{"formula": "MgHf2Ag", "sg": "P4mm", "xc": "r²SCAN", "wavelength of the reflectance dip [nm]": 480, "minimum reflectance of the dip [%]": 55}
{"formula": "Hf2ZrNbN", "sg": "P4/mmm", "xc": "r²SCAN", "wavelength of the reflectance dip [nm]": 450, "minimum reflectance of the dip [%]": 48}